## TiMo2In2C2 (space group P63/mmc)
DFT-r2SCAN results
magnetization M: 0.0 μ_B/atom

## GdRu2Si (space group Cmcm, no. 63)
DFT-r2SCAN results
remark: the magnetic order is undecided
magnetization M: 0.0 μ_B/atom

## CdMg6O8Zn (space group Fm-3m, no. 225)
DFT-HSE06 results
magnetization M: 0.0 μ_B/atom

## Al2F6Hg (space group Fd-3m, no. 227)
r²SCAN+rVV10 results
magnetization M: 0.0 μ_B/atom

## garnet Li3O12Te2Y3
DFT-r2SCAN results
magnetization M: 0.0 μ_B/atom

## GeIn14MnSe16Te8 (space group Cm, no. 8)
r²SCAN+rVV10 results
remark: the magnetic order is undecided
magnetization M: 0.1 μ_B/atom

## Ba6Lu6Pd24RhZn8 (space group Pm-3m, no. 221)
DFT-r2SCAN results
magnetization M: 0.0 μ_B/atom

## CoGa2Ni12Sb (space group P4/mmm, no. 123)
DFT-r2SCAN results
remark: the magnetic order is undecided
magnetization M: 0.0 μ_B/atom

## Al4O9Zn3 (space group C2/m, no. 12)
DFT-HSE06 results
magnetization M: 0.0 μ_B/atom

## B2InO6Tl (space group R32, no. 155)
DFT-HSE06 results
magnetization M: 0.0 μ_B/atom

## barium platinate (space group C2/m, no. 12)
DFT-r2SCAN results
magnetization M: 0.0 μ_B/atom

## Ag15F12I2Mo (space group C2/m, no. 12)
DFT-r2SCAN results
remark: the magnetic order is undecided
magnetization M: 0.2 μ_B/atom